Simulation summary

gaseous MnCp(CO)(SMe2)⁻, in loosely held pieces, anion of: carbonyl(cyclopentadienyl)(dimethyl sulfide)manganese; ωB97M-V//ωB97X-D3(BJ) (remark: a ground state's spin is unsure; spin-contaminated); ground-state spin multiplicity: 4
SiH3I* dissociation into SiH2I* + H* on ScSi(010) (Sc/Si termination, c < a < b setting); harmonic transition-state theory on r²SCAN+rVV10//rev-vdW-DF2 (remark: the same calculation in rev-vdW-DF2 missed its lab check on barriers; a bond is so stretched that an adsorbate may be little more than its pieces; the path may rise further; the barrier may be far too high, as the path may not begin at the reactant's lowest pose; it probably has a faster way to split; only an estimate, as no saddle converged); log10 of the backward rate constant in s⁻¹ (300 °C, per site at unit coverages): -4.0
amorphous In-Zn-O with In:Zn = 1:5, O atom (neighbours Zn at 1.94 Å (which has 4 O), Zn at 1.95 Å (4 O), Zn at 2.09 Å (5 O), In at 2.15 Å (5 O)), sample 4, generated by quenching, no defect introduced, smeared by 1 eV, energy axis anchored to the peak position measured for ZnO; LAK with a full core hole on r²SCAN geometries (remark: not checked against measurements; a learned potential made the glass); peak cross-section of the O K-edge absorption (1st of 2 peaks): 0.80 Mb; peak cross-section of the O K-edge absorption (2nd of 2 peaks): 0.86 Mb
MgCp2 + clean Cu(100) adsorption system, coverage 0.99 per nm², reacted: split into MgC5H5 (on Cu) and C5H5 (on Cu), 5 Mg-C bonds opened; r²SCAN+rVV10 (remark: this method missed its lab check; other products may be lower); reactive adsorption energy from the gas (negative if exothermic): -2.19 eV
monoclinic ZrO2 in P21/c, Al on Zr's site next to interstitial H, charge -1, spin 1/2, about C1 symmetry, nucleus: Al with 6 O at 1.88 to 2.10 Å, part of the defect, 4.25 Å from the atom with the most spin; r²SCAN on HSE06 geometries (remark: this charge is never the stable one); quadrupole coupling eQVzz/h of ²⁷Al: 5.45 MHz; net spin on the atom (in its Voronoi cell): 0.000 electrons
a-SiO2/a-InGaZnO4 stack (model 2), O atom (bonded to 1 Si at 1.62 Å and 2 In at 2.04 to 2.36 Å; 3.1 Å from the defect's centre; 0.5 Å into the amorphous InGaZnO4 from the interface) at an O vacancy with added 2 H (charge +2; 1.1 Å into the amorphous SiO2 from the interface) in a stack; r²SCAN ΔSCF on HSE06 geometries (remark: atoms' shifts narrowly missed their lab check; one small model of the interface); core-level O 1s binding-energy shift (relative to the same atom without the defect): 1.00 eV
Pb2ZrTiO6 in R3m, Li on Zr's site, in the growth that favours it most, with chemical potentials relative to the elements of -2.95 eV for Li and -9.04 eV for Zr; r²SCAN with HSE06 band edges (remark: not checked against measurements); formation energy with Fermi level at valence band top (charge -1): 3.85 eV; formation energy with Fermi level at valence band top (charge -3): 4.94 eV; formation energy with Fermi level in mid gap: -0.87 eV
reaction RhF6* → RhF5* + F* on Si-terminated MnP-type RhSi(011) (axes b < a < c) precovered with 7.6 CH3 per nm², cell cross-section 1.58 nm^2; rev-vdW-DF2 (remark: the layer rearranges into a higher form than its reference, and a lower one may exist; the search may have missed a lower arrangement of the layer); Rh-F distance in the transition state (breaking bond): 3.38 Å; magnitude of the transition state's imaginary frequency (rigid slab): 27 cm-1; net Bader charge on the adsorbate in the transition state: -2.46 e; zero-point correction to the forward barrier: 0.00 eV
amorphous SiBCN with 8% H (modelled as Si28B24N54C8H10), reaction B-C + HBr → B-Br + H-C of one molecule with one B-C bond, lowest found in a search over such bonds; r²SCAN+rVV10 (remark: this method missed its lab check on reaction energies; the glass is a bond-switching model; this glass's gap and easiest reactions may be those of defects); reaction energy (from the free gas and the empty glass, negative if favourable): -1.42 eV
ZrHfO4 in Pc, No. 7, substitutional Sb on the Hf site, spin magnetic moments of 0 and 1 μB in charge states +1 and 0, respectively; HSE06 hybrid DFT (remark: one charge is never the lowest (negative U); the host also self-traps holes; such energies were too low in their lab check); vertical emission energy if radiative (hole capture at charge 0): 2.11 eV; vertical photoionization energy (hole release from charge +1): 5.12 eV
amorphous SiO2 with 4.1 OH per nm², band of the symmetric C-H stretch of CH3 bonded to O (3 modes per cell) at the reacting site after the step O-H* + Si(nPr)(OMe)3 → O-Si(OMe)3* + C3H8, 1.5 nm² cell; r²SCAN+rVV10 (remark: such values missed their lab check in r2SCAN+rVV10; one small patch, and a learned potential made the glass; the product may have lower forms); harmonic wavenumber of the band's lowest mode: 3003 cm-1; harmonic wavenumber of the band's highest mode: 3016 cm-1; harmonic wavenumber (as seen by a field normal to the surface): 3015 cm-1; harmonic wavenumber (as seen by a field parallel to the surface): 3006 cm-1
aqueous-phase [WCl2(OH)2(H2O)2], octahedral coordination, spin triplet; B3LYP-D4/C-PCM with no outer waters; bond length from W to Cl: 2.436 Å; bond length from W to hydroxide: 1.924 Å; bond length from W to water: 2.196 Å
elementary step CH3NH* → CH3* + NH* on the Al-terminated D0₂₃-ZrAl3(110) slab; RPBE//rev-vdW-DF2 (remark: not checked against measurements); reaction energy (each species adsorbed separately): -0.12 eV
reaction of H3O⁺(aq) with the MoO3 model cluster MoO2(OH)-OMoO2OH that hydrolyzes the Mo–O bond, extra explicit H2O: 3, etchant: 1 mol/L, reaction type: hydrolysis; LC-ωPBE-D3(BJ)/SMD//B3LYP-D4 (remark: this method missed its lab check; the change with temperature is unreliable; the metal has fewer neighbors than in many solids, so may react far more easily than its film; the metal may hold too few waters; ωB97M-V's barriers on metals are below measured ones; forms with a further bridge, which can be much lower, were left out); log10 of the Eyring rate per bond in s⁻¹ (160 °C, 1 mol/L of etchant): 2.9
Si,Sn co-doped antipolar orthorhombic Pbca ZrO2 with 3.12% Si and 3.12% Sn on the cation sites, fully relaxed, single Zr30SiSnO64 SQS; r²SCAN+rVV10; effective coordination number of Si: 4.7; mean bond length of Si: 1.767 Å; effective coordination number of Zr: 6.8; mean bond length of Zr: 2.147 Å; effective coordination number of Sn: 6.7; mean bond length of Sn: 2.124 Å
Pt(CH2)(CH3)(cod) adsorbed on Pt(111), cod: 1,5-cyclooctadiene; rev-vdW-DF2 (remark: an adsorbate's ring lies on the surface, and has nearly left its metal); net Bader charge on the adsorbate: 0.29 e; work function change on adsorption (one adsorbate per 1.69 nm²): -1.19 eV; highest harmonic wavenumber of the adsorbate: 3058 cm-1
Aurivillius-phase Ta2Bi2SrO9 in Cmc21, No. 36, substitutional La on the Bi site, using elemental reference phases for the atomic chemical potentials; rev-vdW-DF2 with HSE06 band edges (remark: not checked against measurements); formation energy with Fermi level in mid gap: -5.75 eV; most stable charge with Fermi level in mid gap: 0.00 e
gaseous Cu(nacnac)(PF3), name: (N,N'-dimethyl-2,4-pentanediiminato)(trifluorophosphine)copper; binary-encounter-Bethe (BEB) theory on Hartree-Fock orbitals with an ωB97M-V threshold (remark: not checked against measurements); total electron-impact ionization cross section at 50 eV: 24.3 Å²; total electron-impact ionization cross section at 70 eV: 27.0 Å²; total electron-impact ionization cross section at 100 eV: 27.5 Å²; total electron-impact ionization cross section at 200 eV: 23.6 Å²; total electron-impact ionization cross section at 500 eV: 14.9 Å²; total electron-impact ionization cross section at 1000 eV: 9.34 Å²
amorphous Ga-Zn-O with Ga:Zn = 2:1, O atom (bonded to 2 Ga and 1 Zn at 1.82 to 1.98 Å) (the higher in coupling of 2 such), quenched, defect-free, sample ID 3; LAK on r²SCAN geometries (remark: such values missed their lab check; a learned potential made the glass); quadrupole coupling C_Q of ¹⁷O: 4.90 MHz
reaction [Zr(OH)4(H2O)2] + C3H7NO2 ⇌ [Zr(C3H7NO2)(OH)4(H2O)] + H2O in aqueous solution, ligand, in any protonation state: β-alaninate; ωB97M-V/SMD//B3LYP-D4 with 12 explicit outer waters (remark: not checked against measurements, and ωB97M-V/SMD's mean absolute error on binding constants is 2.5 log units); log10 of the equilibrium constant at 25 °C: 3.8; standard Gibbs energy of reaction at 25 °C: -21.5 kJ/mol
amorphous phase of In-Ga-Zn-O with 2:1:3 cation stoichiometry, Zn atom (neighbours O at 1.90, 1.98, 1.99 and 2.04 Å; nearest metal Zn at 2.82 Å; 2.39 Å from the defect) at an O vacancy (charge +2; the missing O was bonded to 2 In and 1 Zn; nearest metals Zn at 2.4 Å, Zn at 2.6 Å, In at 2.7 Å, In at 3.0 Å and In at 3.1 Å); HSE06 on r²SCAN geometries (remark: such values missed their lab check; a learned potential made the glass); quadrupole coupling C_Q of ⁶⁷Zn: -22.3 MHz; field-gradient asymmetry η: 0.15
bare (100) surface of MgO, ordered monolayer of the thiol C12H26S (R-SH → RS* + H*, R = dodecyl, H* on a surface anion); r²SCAN+rVV10 on rev-vdW-DF2 geometries (remark: this kind of calculation missed its lab check; at one density or more, protons moved, so the layer isn't quite the equation's product); packing density with the lowest energy per molecule (out of 3.25, 3.79 and 4.55): 4.55 molecules/nm²
fluorinated (110) face of rutile-phase SnO2 carrying 9.3 fluorine atoms per square nanometer, reaction Sn* + 4 F* + 2 NH3(g) → Sn vacancy + SnF4(NH3)2(g) at a top Sn atom (originally bonded to 5 O and 1 F), 1.29 nm^2 surface supercell; rev-vdW-DF2//r²SCAN+rVV10 (remark: not checked against measurements; sensitive to the slab's thickness); overall reaction energy per atom removed: 2.46 eV
bare amorphous Al2O3 substrate, Ga atom (bonded to 2 C, and to O of the surface) of intact adsorbed GaMe3, coverage = 0.90/nm2; HSE06 ΔSCF on r²SCAN+rVV10 geometries (remark: its lab check passed, but had no case like this; one small patch, and a learned potential made the glass; partly dissociated, with a bond stretched by over 18%; its calibration, in a metal, may not carry over; at best metastable, as a reacted form is lower); core-level Ga 2p3/2 binding energy (from the vacuum level of the adsorbate-free surface, calibrated to one measured line): 1123.33 eV
amorphous Ga-Zn-O with Ga:Zn = 1:2, Ga atom (bonded to 4 O; 3.78 Å from the defect) at an O vacancy holding one H (charge +1; as H on metal; the missing O was bonded to 1 Ga and 3 Zn; nearest metals Ga at 1.8 Å, Zn at 2.3 Å, Zn at 2.4 Å, Zn at 2.5 Å and Zn at 3.6 Å); HSE06 on r²SCAN geometries (remark: such values missed their lab check; a learned potential made the glass); quadrupole coupling C_Q of ⁷¹Ga: -17.8 MHz
reaction Ir(C2H4)2(Cp)* → Ir(C2H4)(Cp)* + C2H4* on Ir(111) precovered with 1.2 (Cp) per nm², cell cross-section 1.61 nm^2; harmonic transition-state theory on optB88-vdW//rev-vdW-DF2 (remark: the same calculation in rev-vdW-DF2 missed its lab check on clean surfaces' barriers; no saddle was found on the path; may be too fast, as any rise to the separated fragments isn't counted); log10 of the forward rate constant in s⁻¹ (200 °C): -0.2; log10 of the forward rate constant in s⁻¹ (300 °C): 2.7; log10 of the forward rate constant in s⁻¹ (400 °C): 4.7; log10 of the reaction probability per collision from the gas (300 °C, if the layer doesn't block it): -6.1
bare TiN(100), ordered monolayer of the phosphonic acid C11H26NO3P (R-PO(OH)2 → RPO3H* + ½ H2, R = 11-aminoundecyl), 3.74 molecules per nm², 1 per cell; rev-vdW-DF2 (remark: this kind of calculation missed its lab check; such tilts were far too large); tilt of the tails from the surface normal: 49 degrees
gas-phase formation of V(SiCl3)Cl3 and SiCl4 from VCl4 and Si2Cl6 by silylation; transition-state theory with Eckart tunneling on r²SCAN-D4//ωB97X-D3(BJ) (remark: not checked against measurements); log10 of the rate constant in cm³ molecule⁻¹ s⁻¹ (100 °C, high-pressure limit): -46.6; log10 of the rate constant in cm³ molecule⁻¹ s⁻¹ (200 °C, high-pressure limit): -39.9; log10 of the rate constant in cm³ molecule⁻¹ s⁻¹ (300 °C, high-pressure limit): -35.6; log10 of the rate constant in cm³ molecule⁻¹ s⁻¹ (400 °C, high-pressure limit): -32.5
cubic Y2O3 in Ia-3, No. 206, As_i migration, path: the lowest for long-range travel, charge +3; r2SCAN meta-GGA (remark: not checked against measurements); migration barrier: 2.00 eV; migration volume (positive if pressure raises the barrier): 6.6 Å³; slope of the migration barrier with tensile biaxial strain in the (001) plane (minimum over orientations): -152 meV/%; slope of the migration barrier with tensile biaxial strain in the (001) plane (maximum over orientations): -11 meV/%; slope of the migration barrier with tensile strain under uniaxial stress along [110] (minimum over orientations): -106 meV/%; slope of the migration barrier with tensile strain under uniaxial stress along [110] (maximum over orientations): 52 meV/%
Si(100)-(2×1), with one OH and one H on each dimer, and every OH on the same side of the row, Si atom (in SiH2; bonded to 2 H, and to 2 O of the surface) of the adsorbed product of the step O-H* + O-SiH2Cl* → (O)2SiH2* + HCl (earlier: SiH2Cl2 binds at O-H and loses Cl as HCl), coverage 0.85 per nm²; r²SCAN on r²SCAN+rVV10 geometries (remark: the surface is metastable, as it has a lower form; the product may have lower forms); Bader charge of Si (ground state): 2.93 e; Bader charge of Si (with the core hole, counting its charge): 2.67 e; adsorbate's gain of Bader electrons with the core hole (which overstates the charge transfer): 0.45
formation of MoH(SH)Cl4 from MoCl4 and H2S by gas-phase oxidative addition; ωB97X-D3(BJ); activation entropy at 298 K and 1 bar (from separated reactants, triplet path): -145.0 J/(mol K); zero-point contribution to the activation enthalpy (from separated reactants, triplet path): 3.7 kJ/mol
InAlP2 (P-4m2) containing 1.4×10²¹ Si atoms/cm³ in place of 12.5% of the In atoms, ordered alloy, periodically repeated neutral dopants, lattice constants fixed at the undoped r2SCAN values, no SOC; LAK on r²SCAN geometries (remark: the same calculation in HSE06 missed its lab check; the sampled k-points may miss some valleys); optical effective mass of the electrons: 0.495 m_e; unscreened plasma energy: 1.95 eV